Computed values

Calculations on Ge_Ni substitutional defect in amorphous Ni50Zr50 (averaged over sites) with r2SCAN meta-GGA (remark: this method missed its lab check; a learned potential made the glass; only 2 sites gave a value; sites were chosen for an easy hop of the host's atom) yield a ΔEa vs Ni self-diffusion, vacancy hop (barrier difference − binding) of 0.06 eV.